A Ga atom (with a share of the trapped electrons; neighbours O at 1.91, 1.92 and 2.02 Å; nearest metal Zn at 2.54 Å; 1.55 Å from the defect) at an O vacancy with one H 2.7 Å away (charge -1; as H on metal; the missing O was bonded to 1 In, 1 Ga and 1 Zn; the metals nearest to the vacant site are Ga at 1.6 Å, Zn at 1.7 Å, In at 2.3 Å, Zn at 3.2 Å and Zn at 3.7 Å) in amorphous In-Ga-Zn oxide (In:Ga:Zn = 5:1:6) was studied in r²SCAN (remark: not checked against measurements; a learned potential made the glass; it may ionize in a larger cell; metals trap two of the electrons, and in HSE06 such forms are almost never as stable as charge +1; without the cell's charged background, about 0.2 eV higher per unit of positive charge; with the core hole its sign may differ), where its initial-state Ga 1s binding energy relative to the average for gallium in the defect-free film equals -0.01 eV and its initial-state gallium 1s core-electron binding energy minus that of the same atom without the defect equals -0.12 eV.
Within r²SCAN, a Ga atom (bonded to 4 O; 3.23 Å from the defect) at interstitial H (charge -1; as a hydroxyl; nearest metals Ga at 2.4 Å, Ga at 2.5 Å, Ga at 2.5 Å, In at 2.9 Å and Ga at 3.2 Å) in amorphous In-Ga oxide (In:Ga = 1:2) (remark: not checked against measurements; a learned potential made the glass; metals trap two of the electrons, and in HSE06 such forms are almost never as stable as charge +1; without the cell's charged background, about 0.2 eV higher per unit of positive charge; with the core hole its sign may differ) is found to have an initial-state Ga 1s binding energy relative to the average for gallium in the defect-free film of -0.38 eV and an initial-state gallium 1s core-electron binding energy minus that of the same atom without the defect of -0.29 eV.
Within r²SCAN, a Ga atom (bonded to 4 O; 3.07 Å from the defect) at an O vacancy (charge 0; the missing O was bonded to 3 Ga; nearest metals Ga at 1.7 Å, Ga at 1.7 Å, Ga at 2.1 Å, Ga at 3.1 Å and Ga at 3.2 Å) in Ga2O3 in the amorphous phase (remark: not checked against measurements; a learned potential made the glass; with the core hole its sign may differ) is found to have an initial-state Ga 1s binding energy relative to the average for gallium in the defect-free film of -0.18 eV and an initial-state gallium 1s core-electron binding energy minus that of the same atom without the defect of -0.04 eV.
A Ga atom (bonded to 4 O; 3.24 Å from the defect) at an O vacancy holding two H (charge +2; as one H on metal and a hydroxyl; the missing O was bonded to 3 Ga and 1 Zn; nearest metals Ga at 1.8 Å, Ga at 2.0 Å, Ga at 2.4 Å, Zn at 2.7 Å and Ga at 3.5 Å) in amorphous In-Ga-Zn-O (In:Ga:Zn = 1:4:1) was studied in r²SCAN (remark: not checked against measurements; a learned potential made the glass; without the cell's charged background, about 0.2 eV higher per unit of positive charge; with the core hole its sign may differ), where its initial-state Ga 1s binding energy relative to the average for gallium in the defect-free film equals -0.62 eV and its initial-state gallium 1s core-electron binding energy minus that of the same atom without the defect equals -0.11 eV.